First-principles data

hybrid DFT (HSE06) run on diamond cubic Si, pair made of a substitutional silver impurity and a hydrogen interstitial, charge -1, spin 1/2, about Cs symmetry, nucleus: Si with 4 Si at 2.35 to 2.36 Å, 3.8 Å from the atom with the most spin, mean of 2 alike, the lower in axial coupling's size of 2 such (remark: not fully relaxed; the isotropic part lacks core polarization) finished: Si-29 contact hyperfine constant = -12.2 MHz, axial component b of the ²⁹Si hyperfine tensor (A∥ = a + 2b) = -2.00 MHz